Computed values

formula  symmetry  method  calculated E_g [eV]
B46C13  P1, #1  DFT-HSE06  3.9
InNbWN4  Pmma, #51  DFT-r2SCAN  0.0